Computed values

compound  space group  method  result
BeReON2H  R3m  r2SCAN+rVV10  crystallographic density Dx 8.26 g cm⁻³; energy above the lowest-energy combination of other phases 29 meV atom⁻¹; crystal binding energy relative to isolated atoms 5.61 eV/atom
Ca7Ta16TeO48  I-42m  r2SCANh  net spin moment 0.00 Bohr magnetons per atom
NaH2PO4 (sodium dihydrogen phosphate)  P2_1/c  hybrid DFT (HSE06)  calculated smallest valence-to-conduction band separation at the same k-point 7.34 eV
CsNa2Ba2H7  I4/mmm  HSEsol  calculated smallest valence-to-conduction band separation at the same k-point 3.59 eV; crystallographic density Dx 3.49 g cm⁻³; energy above the lowest-energy combination of other phases 13 meV atom⁻¹
LaCo2Al  Pmma  DFT (r2SCAN)  crystallographic density Dx 6.33 g cm⁻³; crystal binding energy relative to isolated atoms 4.45 eV/atom; electronic density of states at the Fermi level N(EF) 0.75 per eV per atom
orthorhombic tungsten dioxide  Pnma  hybrid DFT (HSE06)  calculated band gap 1.53 eV
Cd2Fe(BF4)2F6  P-1  HSEsol  calculated band gap 2.15 eV
Ba3Sr9Bi4I4Br8  C2  hybrid DFT (HSE06)  net spin moment 0.00 Bohr magnetons per atom